Computed values

Br10FeLa6 (P41)
functional: r²SCAN+rVV10
E_f: -1.9 eV/atom

Br6KMnNa2 (P1)
functional: r²SCAN+U+rVV10
E_f: -1.4 eV/atom